Q: What does ωB97M-V/C-PCM//B3LYP-D4 give for the scission of the Si-N bond of Si(NHSiH3)2(NH2)-NHSiH3 (a Si3N4 model cluster) by H2F3⁻ in aqueous solution (3 additional explicit H₂O, etchant at 1 mol L⁻¹, associative reaction path) (remark: this method missed its lab check)?
A: The Gibbs energy of the third transition state relative to the separated reactants (Si-N breaks, 25 °C) is 14.1 kJ/mol and the Gibbs energy of the product complex relative to the separated reactants (25 °C) is -56.9 kJ/mol.

Q: What does r²SCAN-D4/SMD//B3LYP-D4 give for the splitting of the SiF2-Si bond by NH2O⁻ at a (100)-type edge atom of a water-solvated ten-atom silicon cage with dangling bonds saturated by hydrogen (3 additional explicit H₂O, etchant at 1 mol L⁻¹, associative reaction path) (remark: this method missed its lab check; in ωB97M-V/SMD it lies below a neighboring minimum, so is no barrier from that side)?
A: The Gibbs energy of the third transition state relative to the separated reactants (H transfer, 25 °C) is -32.8 kJ/mol.

Task: estimate the PBE0-D3(BJ)/SMD//B3LYP-D4 result for HF attack on a TaO(OH)2-OTaO(OH)2 cluster representing Ta2O5 with Ta–O bond rupture in aqueous medium (plus 4 explicit H2O, etchant conc. 1 M, route beginning with attachment of the incoming group to the metal) (remark: this method missed its lab check; the vibrations don't confirm a saddle; includes the metal's uptake of water; the metal may hold too few waters; forms with a further bridge, which can be much lower, were left out).
Answer: Gibbs energy of the third transition state relative to the separated reactants (Ta-O breaks, 25 °C) -46.8 kJ/mol

Q: What does LC-ωPBE-D3(BJ)/SMD//B3LYP-D4 give for the aqueous cleavage of the Si-O bond of SiF3-OSi(OH)3 (a cluster model of SiO2) by HF (4 further explicit waters, etchant at 1 mol/L, associative path) (remark: this method missed its lab check; in ωB97M-V/SMD it lies below a neighboring minimum, so is no barrier from that side)?
A: The Gibbs energy of the third transition state relative to the separated reactants (H transfer, 25 °C) is -3.5 kJ/mol.

Q: What does ωB97M-V/SMD//B3LYP-D4 give for F⁻ attack on a SiF3-OSiH3 cluster representing SiO2 with Si–O bond rupture in aqueous medium (4 additional explicit H₂O, etchant at 1 mol L⁻¹, associative reaction path) (remark: this method missed its lab check; in ωB97M-V/SMD it lies below a neighboring minimum, so is no barrier from that side)?
A: The Gibbs energy of the third transition state relative to the separated reactants (2 H transfers, 25 °C) is -1.9 kJ/mol and the Gibbs energy of the fourth transition state relative to the separated reactants (H transfer, 25 °C) is -7.6 kJ/mol.